Simulation summary

With HSE06-D3(BJ)//r2SCAN+rVV10, we obtain for the etch step (*Si)(*SiH)2SiCl + H2O(g) → (*Si)(*SiH)SiCl(OH) + *SiH2 (H2O breaking the Si-Si chain bond) on Si(110) surface with each topmost Si atom bonded to one H atom (cell area 1.25 nm²) (remark: not checked against measurements) an initial-state adsorption energy Ead (negative for binding) of -0.17 eV and an energy of reaction (infinitely separated reactants to product) of 0.64 eV.